DFT results

When cubic BTO (space group Pm$\bar{3}$m, No. 221) (-4.5% biaxial (001) strain at constant perpendicular cell length) is calculated with GW (G₀W₀@PBE), the calculated smallest direct gap is 3.273 eV. In the lab, unstrained BaTiO3 (Pm-3m) shows a band gap of 3.41 eV (thermal gap from high-temperature equilibrium conductivity (above 600 C), conductivity minimum vs PO2).

When GeSnO$_3$ (space group Amm2, No. 38) is calculated with PBE (remark: doubtful), the calculated smallest direct gap is 2.126 eV.